Computed values

[GGA-PBE] NbMo2 (space group P-3m1), +4.5% shear strain between [1-100] and [0001]: average distance from each atom to its closest neighbor = 2.746 angstrom, minimum first-shell distance around Mo = 2.742 angstrom, longest Mo–neighbour distance in the first coordination sphere = 2.818 angstrom
[GGA-PBEsol] CdMnTe2 (space group Cm), +1.5% shear strain between [100] and [010]: average distance from each atom to its closest neighbor = 2.704 angstrom, minimum first-shell distance around Cd = 2.790 angstrom, longest Cd–neighbour distance in the first coordination sphere = 2.812 angstrom
[r²SCAN] titanium nickel silicide (Ti7NiSi8) (space group Pm, No. 6), +2.4% biaxial strain in the (001) plane, other dimensions held: average distance from each atom to its closest neighbor = 2.488 angstrom, minimum first-shell distance around Ti = 2.514 angstrom, longest Ti–neighbour distance in the first coordination sphere = 2.844 angstrom
[GGA-PBEsol] cubic rhenium(VI) oxide (space group Pm-3m, No. 221), +1.5% biaxial strain in the (110) plane, other dimensions held: average distance from each atom to its closest neighbor = 1.901 angstrom, minimum first-shell distance around O = 1.898 angstrom, longest O–neighbour distance in the first coordination sphere = 1.912 angstrom
[r²SCAN] lead zirconium tin oxide (Pb3ZrSn2O9) (space group Cmmm, No. 65), on the lattice of Pb3ZrTi2O9: average distance from each atom to its closest neighbor = 2.150 angstrom, mean Sn-site bond distance (CN = 6) = 2.002 angstrom
[GGA-PBEsol] Ag2InScO4 (space group P-3m1), +2% biaxial strain in the (0001) plane, other dimensions held: average distance from each atom to its closest neighbor = 2.096 angstrom, minimum first-shell distance around Ag = 2.067 angstrom, longest Ag–neighbour distance in the first coordination sphere = 2.084 angstrom
[GGA-PBE] intermetallic ZnIn (space group P-6m2, No. 187), on the lattice of CdIn: average distance from each atom to its closest neighbor = 3.281 angstrom, mean Zn-site bond distance (CN = 12) = 3.312 angstrom
[GGA-PBEsol] ordered PbS0.5Se0.5, isolated sheet: average distance from each atom to its closest neighbor = 2.722 angstrom, vertical height h between the lowest and highest atoms = 2.773 angstrom, a = 4.249 angstrom, unit-cell parameter b = 4.256 angstrom, mean Pb-site bond distance (CN = 3) = 2.883 angstrom
[GGA-PBE] intermetallic Fe4Co3Ni (space group Im-3m, No. 229), +2% uniaxial strain along [111], other dimensions held: average distance from each atom to its closest neighbor = 2.467 angstrom, minimum first-shell distance around Fe = 2.467 angstrom, longest Fe–neighbour distance in the first coordination sphere = 2.510 angstrom
[GGA-PBE] SrCoSeO2 (space group P4/mmm, No. 123), on the lattice of SrCoSO2: average distance from each atom to its closest neighbor = 2.212 angstrom, mean Se-site bond distance (CN = 2) = 2.354 angstrom
[GGA-PBE] tantalum molybdenum carbide (Ta3Mo2C5) (space group Immm, No. 71), +2% biaxial strain in the (100) plane, other dimensions held: average distance from each atom to its closest neighbor = 2.234 angstrom, minimum first-shell distance around Ta = 2.228 angstrom, longest Ta–neighbour distance in the first coordination sphere = 2.263 angstrom
[GGA-PBEsol] ZrTi2PdSi4 (space group Pm), +1.5% biaxial strain in the (010) plane, other dimensions held: average distance from each atom to its closest neighbor = 2.512 angstrom, minimum first-shell distance around Pd = 2.468 angstrom, longest Pd–neighbour distance in the first coordination sphere = 2.846 angstrom